Computed values

r2SCAN with HSE06's shift predicts that glassy hafnium tantalum zirconium lanthanum oxide (Ta/(Hf+Ta+Zr+La) = 0.12, Zr/(Hf+Ta+Zr+La) = 0.1, La/(Hf+Ta+Zr+La) = 0.08) (remark: a learned potential made the glass) has a theoretical optical band gap (Tauc) of 5.11 eV and a n (λ = 633 nm) of 2.114. r2SCAN+rVV10 predicts that glassy Ge–Sb–Te–Se (36 at.% Ge, 16 at.% Sb, 31 at.% Te and 17 at.% Se) (remark: a learned potential made the glass) has a density (d) of 5.407 g/cm3, a Young's modulus E of 26.2 GPa, an average number of nearest neighbors per atom of 2.94, an avg. bond length of 2.666 angstrom and an energy of formation ΔEf of -0.000163 eV atom⁻¹. r2SCAN+rVV10 gives amorphous Hf35Al30Ta22Zr13 oxide (remark: a learned potential made the glass) a density (d) of 7.112 g/cm3, a Young's modulus E of 128 GPa, a mean coordination of the cations of 5.77, an avg. bond length of 2.013 angstrom and an energy of formation ΔEf of -3.41 eV atom⁻¹. r2SCAN+rVV10 gives amorphous Sb30Te70 (remark: a learned potential made the glass) a density (d) of 5.888 g/cm3, a Young's modulus E of 20.9 GPa, an average number of nearest neighbors per atom of 2.61, an avg. bond length of 2.904 angstrom and an energy of formation ΔEf of 0.0226 eV atom⁻¹. r2SCAN meta-GGA predicts that glassy Ge–Te–Se–S (46 at.% Ge, 13 at.% Te, 19 at.% Se and 22 at.% S) (remark: a learned potential made the glass) has a static relative permittivity εr of 19.7. r2SCAN+rVV10 gives glassy Sn–Ge–Te (13 at.% Sn, 32 at.% Ge and 55 at.% Te) (remark: a learned potential made the glass) a density (d) of 5.697 g/cm3, a Young's modulus E of 27.3 GPa, an average number of nearest neighbors per atom of 2.97, an avg. bond length of 2.802 angstrom and an energy of formation ΔEf of -0.00172 eV atom⁻¹. r2SCAN with HSE06's shift predicts that glassy zinc tin aluminum tungsten oxide (Sn/(Zn+Sn+Al+W) = 0.2, Al/(Zn+Sn+Al+W) = 0.16, W/(Zn+Sn+Al+W) = 0.14) (remark: a learned potential made the glass) has a theoretical optical band gap (Tauc) of 3.47 eV and a n (λ = 633 nm) of 1.958. r2SCAN with HSE06's shift gives amorphous Sb17Te68S15 (remark: a learned potential made the glass) a n (λ = 1550 nm) of 4.536. r2SCAN with HSE06's shift predicts that glassy AlYHfON (17.6 at.% Al, 13.4 at.% Y, 10.9 at.% Hf, 37.8 at.% O and 20.3 at.% N) (remark: a learned potential made the glass) has a theoretical optical band gap (Tauc) of 3.78 eV and a n (λ = 633 nm) of 2.101. r2SCAN+D3 gives glassy Ge–Si–Te (22 at.% Ge, 12 at.% Si and 66 at.% Te) (remark: a learned potential made the glass) a per-atom formation energy of 0.0378 eV atom⁻¹. r2SCAN with HSE06's shift gives glassy tantalum zinc titanium tungsten oxide (Zn/(Ta+Zn+Ti+W) = 0.24, Ti/(Ta+Zn+Ti+W) = 0.23, W/(Ta+Zn+Ti+W) = 0.12) (remark: a learned potential made the glass) a theoretical optical band gap (Tauc) of 4.23 eV and a n (λ = 633 nm) of 2.114. r2SCAN meta-GGA gives glassy Ge–Se–S (49 at.% Ge, 28 at.% Se and 23 at.% S) (remark: a learned potential made the glass) a static relative permittivity εr of 17.2. r2SCAN with HSE06's shift gives glassy Ge–Se–S (28 at.% Ge, 53 at.% Se and 19 at.% S) (remark: a learned potential made the glass; this method failed a lab check: Tauc gap, between like materials) a theoretical optical band gap (Tauc) of 2.00 eV. r2SCAN with HSE06's shift gives glassy aluminum hafnium oxide (Hf/(Al+Hf) = 0.5) (remark: a learned potential made the glass) a theoretical optical band gap (Tauc) of 5.72 eV and a n (λ = 633 nm) of 1.912. r2SCAN with HSE06's shift predicts that glassy aluminum hafnium silicon oxide (Hf/(Al+Hf+Si) = 0.3, Si/(Al+Hf+Si) = 0.3) (remark: a learned potential made the glass) has a theoretical optical band gap (Tauc) of 6.05 eV and a n (λ = 633 nm) of 1.748. r2SCAN+rVV10 gives glassy aluminum titanium tantalum oxide (Ti/(Al+Ti+Ta) = 0.13, Ta/(Al+Ti+Ta) = 0.05) (remark: a learned potential made the glass) a density (d) of 3.710 g/cm3, a Young's modulus E of 156 GPa, a mean coordination of the cations of 4.85, an avg. bond length of 1.844 angstrom and an energy of formation ΔEf of -3.22 eV atom⁻¹. r2SCAN meta-GGA gives glassy hafnium aluminum oxide (Al/(Hf+Al) = 0.42) (remark: a learned potential made the glass) a static relative permittivity εr of 16.1. r2SCAN with HSE06's shift predicts that amorphous Al40Nb38Hf22 oxide (remark: a learned potential made the glass) has a theoretical optical band gap (Tauc) of 4.41 eV and a n (λ = 633 nm) of 2.011. r2SCAN with HSE06's shift predicts that glassy AsSeS (atomic ratio As:Se:S = 40:10:50) (remark: a learned potential made the glass; this method failed a lab check: Tauc gap, between like materials) has a theoretical optical band gap (Tauc) of 1.95 eV. r2SCAN+rVV10 gives glassy aluminum tin indium gallium oxide (Sn/(Al+Sn+In+Ga) = 0.3, In/(Al+Sn+In+Ga) = 0.2, Ga/(Al+Sn+In+Ga) = 0.1) (remark: a learned potential made the glass) a density (d) of 5.411 g/cm3, a Young's modulus E of 139 GPa, a mean coordination of the cations of 5.20, an avg. bond length of 1.978 angstrom and an energy of formation ΔEf of -2.33 eV atom⁻¹. r2SCAN with HSE06's shift predicts that glassy Ge–Se–S (36 at.% Ge, 20 at.% Se and 44 at.% S) (remark: a learned potential made the glass; this method failed a lab check: Tauc gap, between like materials) has a theoretical optical band gap (Tauc) of 2.07 eV. r2SCAN with HSE06's shift gives glassy zinc magnesium gallium oxide (Mg/(Zn+Mg+Ga) = 0.22, Ga/(Zn+Mg+Ga) = 0.13) (remark: a learned potential made the glass) a n (λ = 633 nm) of 1.945. r2SCAN+rVV10 gives glassy SiSrAlON (26.7 at.% Si, 8.6 at.% Sr, 5.8 at.% Al, 35.3 at.% O and 23.6 at.% N) (remark: a learned potential made the glass) a density (d) of 3.182 g/cm3, a Young's modulus E of 108 GPa, a mean coordination of the cations of 4.62, an avg. bond length of 2.004 angstrom and an energy of formation ΔEf of -2.31 eV atom⁻¹. r2SCAN with HSE06's shift gives glassy zinc indium gallium silicon oxide (In/(Zn+In+Ga+Si) = 0.2, Ga/(Zn+In+Ga+Si) = 0.17, Si/(Zn+In+Ga+Si) = 0.17) (remark: a learned potential made the glass) a n (λ = 633 nm) of 1.886. r2SCAN+rVV10 gives glassy As–Sb–Te–Se (24 at.% As, 24 at.% Sb, 29 at.% Te and 23 at.% Se) (remark: a learned potential made the glass) a density (d) of 5.377 g/cm3, a Young's modulus E of 19.9 GPa, an average number of nearest neighbors per atom of 2.57, an avg. bond length of 2.676 angstrom and an energy of formation ΔEf of -0.0128 eV atom⁻¹. r2SCAN with HSE06's shift predicts that amorphous Al36Si29Ge25Li10 oxide (remark: a learned potential made the glass) has a theoretical optical band gap (Tauc) of 5.33 eV and a n (λ = 633 nm) of 1.581. r2SCAN meta-GGA gives amorphous Si87B13 oxynitride with 35% N (remark: a learned potential made the glass) a static relative permittivity εr of 4.93. r2SCAN+rVV10 predicts that glassy hafnium tellurium oxide (Hf0.42Te0.58O2) (remark: a learned potential made the glass) has a density (d) of 6.578 g/cm3, a Young's modulus E of 62.7 GPa, a mean coordination of the cations of 4.92, an avg. bond length of 2.032 angstrom and an energy of formation ΔEf of -2.19 eV atom⁻¹. r2SCAN with HSE06's shift gives amorphous Ge44P14Te24Se18 (remark: a learned potential made the glass; this method failed a lab check: Tauc gap, between like materials) a theoretical optical band gap (Tauc) of 0.459 eV. r2SCAN with HSE06's shift gives glassy hafnium silicon magnesium oxide (Si/(Hf+Si+Mg) = 0.27, Mg/(Hf+Si+Mg) = 0.2) (remark: a learned potential made the glass) a theoretical optical band gap (Tauc) of 5.81 eV and a n (λ = 633 nm) of 1.875. r2SCAN+rVV10 predicts that amorphous As36S64 (remark: a learned potential made the glass) has a density (d) of 2.971 g/cm3, a Young's modulus E of 13.5 GPa, an average number of nearest neighbors per atom of 2.37, an avg. bond length of 2.265 angstrom and an energy of formation ΔEf of -0.0530 eV atom⁻¹. r2SCAN meta-GGA gives glassy tin indium tungsten oxide (In/(Sn+In+W) = 0.39, W/(Sn+In+W) = 0.06) (remark: a learned potential made the glass) a static relative permittivity εr of 14.6.